First-principles data

Formula, Case, Method, Remark, Result
0.25 ML O(hcp)/Ru(0001)-(2×2), "Br atom (bonded to 3 Ru of the surface; one of 2 alike) of reacted Br2 (split into 2 × Br (on Ru)), coverage 0.99 per nm²", r2SCAN ΔSCF on r2SCAN+rVV10 geometries, other products may be lower, BE(Br 3d5/2) relative to the Fermi edge with single-line experimental calibration 68.89 eV
α-cristobalite SiO2(101) surface with 2.4 OSi(CH3)3 and 2.4 OH groups per nm², "Br atom (bonded to Hf; accepting an H bond from O; one of 4 alike) of intact adsorbed HfBr4, coverage 0.61 per nm²", PBEsol ΔSCF on r2SCAN+rVV10 geometries, "its lab check passed, but had no case like this; one of several forms of this termination", Br 3d5/2 XPS binding energy referred to the vacuum level of the surface before adsorption and calibrated to a single measured peak 74.30 eV
bare Cu(111), "Br atom (bonded to 3 Cu of the surface) of reacted HBr (split into Br (on Cu) and H (on Cu)), coverage 1.14 per nm²", PBEsol ΔSCF on r2SCAN+rVV10 geometries, other products may be lower, BE(Br 3d5/2) relative to the Fermi edge with single-line experimental calibration 68.79 eV
p(2×2) asymmetric-dimer reconstruction of clean Si(100), "Br atom (bonded to Si of the surface; one of 2 alike) of reacted Br2 (split into 2 × Br (on Si)), coverage 0.85 per nm²", HSE06 ΔSCF on r2SCAN+rVV10 geometries, "its lab check passed, but had no case like this; other products may be lower", Br 3d5/2 XPS binding energy referred to the vacuum level of the surface before adsorption and calibrated to a single measured peak 74.09 eV
hydroxylated m-HfO2(-111) with terminal and bridging OH coverages of 2.3 and 2.3 nm⁻², "Br atom (in Br2Hf; bonded to Hf, and to Hf of the surface; accepting an H bond from O) of the adsorbed product of the step O-H* + O-HfBr3* → (O)2HfBr2* + HBr (earlier: HfBr4 binds at O-H and loses Br as HBr), coverage 0.76 per nm²", r2SCAN ΔSCF on r2SCAN+rVV10 geometries, "its lab check passed, but had no case like this; the product may have lower forms", Br 3d5/2 XPS binding energy referred to the vacuum level of the surface before adsorption and calibrated to a single measured peak 73.75 eV
bare (0001) surface of α-Al2O3, "Br atom (bonded to Al of the surface) of reacted SiBr4 (split into Br3Si (on Al and O) and Br (on Al)), coverage 0.73 per nm²", PBEsol ΔSCF on r2SCAN+rVV10 geometries, "its lab check passed, but had no case like this; other products may be lower", Br 3d5/2 XPS binding energy referred to the vacuum level of the surface before adsorption and calibrated to a single measured peak 73.20 eV
"clean NiSi(010) (Pnma setting, b the shortest axis)", "Br atom (bonded to Si of the surface) of adsorbed atomic Br, coverage 0.89 per nm²", RPBE ΔSCF on r2SCAN+rVV10 geometries, "its lab check passed, but had no case like this; the thin slab distorts; the surface is metastable, as it has a lower form", BE(Br 3d5/2) relative to the Fermi edge with single-line experimental calibration 68.89 eV